First-principles data

Within mBEEF, neutral Ir_Nb (site 1 of 2) in Nb2Mo4IrAl (Pm, No. 6) (32-atom cell) is found to have a mean density of states in a window of roughly ±0.4 eV centred on EF of 0.875 states/eV per atom.
NbNiGe (I4/mmm) was studied in PET-OMat-S (machine-learned potential), where its lowest optical-branch frequency at the BZ center (negative for an imaginary mode) equals 117.2 cm^-1.
Within BEEF-vdW, a (001) film of MnNi2 (about 11 Å thick ({100} on the underlying cubic axes), with Fe for the outermost Mn) is found to have a mean density of states in a window of roughly ±0.2 eV centred on EF of 0.769 states/eV per atom, a spin polarization near the Fermi level of -29.23 % and a maximum site-projected spin moment of 3.294 Bohr magnetons.
Within GGA-PBEsol, Bi_Se in a sheet of ScSbSeTe2 (1 in 4) is found to have a ΔE_sub of 2.44 eV.
The (110) surface of MnCoO4 (Imma) (6.0 Å film) was studied in r²SCAN, where its EA equals 6.34 eV.
Within r2SCAN+rVV10, CoC14N2H18O5 (Pm) is found to have a maximum site-projected spin moment of 2.592 Bohr magnetons.
Within HSE03, a two-dimensional crystal of BiSbTe3 (R3m, No. 160) (3 layers) (remark: doubtful) is found to have an EA of 4.47 eV.
Sc3Pd2Al3Si (P-62m) was studied in GGA-PBEsol (remark: without LO-TO splitting), where its highest optical phonon frequency at Γ equals 333 cm^-1.
P_O (6-fold site) in Ca6SnO8 (Fm-3m, No. 225) (1 in 16) was studied in sX-LDA, where its theoretical largest spacing between adjacent energy levels near the Fermi level equals 1.921 eV, its theoretical energy separation between the highest filled and lowest empty states equals 0.000 eV, its total spin magnetic moment of the cell equals 1 Bohr magnetons and its maximum site-projected spin moment equals 0.402 Bohr magnetons.
In_Al (site 2 of 3) in GaAlP2 (C2, No. 5) (1 in 9) was studied in r2SCAN+SOC (remark: doubtful: it includes the strain energy of another functional's geometry), where its ΔE_sub equals 0.90 eV.
A neutral Ta vacancy (site 3 of 3) in Ta6Nb2CN3 (P2/m) (24-atom cell) was studied in r²SCAN, where its mean density of states in a window of roughly ±0.4 eV centred on EF equals 0.400 states/eV per atom.
Within MS-B86bl, the (010) surface of Ti3B4 (Immm) (8.1 Å film) is found to have a theoretical VBM–CBM gap of 0.00 eV.
A two-dimensional crystal of SnAsSe3 (R3m, No. 160) (2 layers) was studied in LDA, where its mean density of states in a window of roughly ±0.2 eV centred on EF equals 0.509 states/eV per atom.
Nb substituting for Ga in delafossite CuGaO2 (R-3m) (14.3% Nb) was studied in r²SCAN (remark: doubtful: differences from other cells or methods may come from unequal k-meshes, smearings or other settings), where its maximum site-projected spin moment equals 1.336 Bohr magnetons.
Within r2SCAN+D3(BJ), neutral Vac_P (site 6 of 7) in Ga4B3P7 (Cm, No. 8) (42-atom cell) is found to have a theoretical largest spacing between adjacent energy levels near the Fermi level of 0.204 eV and a theoretical energy separation between the highest filled and lowest empty states of 0.204 eV.
Within HSE, a slab model of the (110) surface of Y3ScIn4 (about 10 Å thick, with Al for the outermost In) is found to have a theoretical VBM–CBM gap of 0.00 eV.